Calculated properties

## α-cristobalite SiO2(101) with 4.9 single silanols per nm², band of the O-H stretch of OH bonded to Si (one mode per cell) at the reacting site before the step O-SiMe3* + ZrCl4 → O-ZrCl3* + SiMe3Cl (earlier: SiMe3(NMe2) binds at O-H and loses NMe2 as HNMe2), 1.6 nm² cell
rev-vdW-DF2 results
mean length of the stretching bonds: 0.974 Å